Calculated properties

amorphous InGaZnO$_{4}$ with a low mass density of 4.75 g cm⁻³, O atom (bonded to 1 Ga and 2 Zn; 2.71 Å from the defect) at interstitial H (charge -1; as H on metal; nearest metals In at 1.8 Å, Ga at 2.7 Å, Zn at 2.8 Å, Ga at 3.1 Å and In at 3.3 Å) / r²SCAN (remark: not checked against measurements; a learned potential made the glass; usually not the lowest form at this charge; without the cell's charged background, about 0.2 eV higher per unit of positive charge; with the core hole its sign may differ) / initial-state O 1s core-level shift (CLS) from the mean O binding energy in the defect-free film -0.37 eV / initial-state chemical shift of the O 1s XPS binding energy from the same atom's defect-free value -0.11 eV